Computed values

| formula | symmetry | system | experiment | functional | theoretical electronic band gap [eV] |
|---|---|---|---|---|---|
| monoclinic ordered Cd₀.₂₅Hg₀.₅Zn₀.₂₅S | Cm | -1% uniaxial strain along [100] | - | DFT-HSE06 | 1.3 |
| chalcopyrite copper aluminum selenide | - | - | band gap = 2.7 eV (chalcopyrite, 298 K) | DFT (LDA) | 0.8 |
| NaCl-type beryllium monosulfide | - | - | BeS (F-43m): band gap = 5.5 eV | DFT-HSE06 | 1.7 |
| orthorhombic Na₂LiBrI₂ | Cmcm | - | - | evGW0@PBEsol | 5.8 |
| Ti₂InC MAX phase | - | -2.25% uniaxial strain along [0001] | unstrained Ti2InC (P63/mmc): band gap = 0 eV (a metal, no gap) | LDA (VWN) | 0.0 |
| anti-CdI2-type dititanium monoxide | - | - | - | LAK | 0.0 |
| HfVI6 | C2/m | +0.75% biaxial strain in the (0001) plane | - | HSEsol | 2.4 |
| rhombohedral ordered Ba₀.₈Ca₀.₂Te | R3̄m | - | - | r2SCANh | 2.4 |
| Mg7S2Se3Te2 | R3m | +2% biaxial strain in the (0001) plane, other dimensions held | - | DD-r2SCANH | 3.0 |
| monoclinic Ga₃BN₂As₂ | Cm | - | - | DFT-HSE06 | 0.0 |
| Mg2HgZnS4 | P-4m2 | - | - | BEEF-vdW | 1.6 |
| orthorhombic La₂Ag₃Si | Pmm2 | - | - | DFT-HSE06 | 0.0 |
| tetragonal B₅N₄P | I4̄ | +1.6% uniaxial strain along [001] | - | DFT-r2SCAN | 3.4 |
| trigonal ordered Mg₀.₅Cd₀.₅S₀.₇₅Se₀.₂₅ | P3m1 | - | - | GW (G0W0@r2SCAN) | 2.7 |
| triclinic K₆B₂AsP₃ | P1 | - | - | revM06 | 3.3 |
| tetragonal AgCu₅ | P4/mmm | at 20 GPa | - | HISS | 0.0 |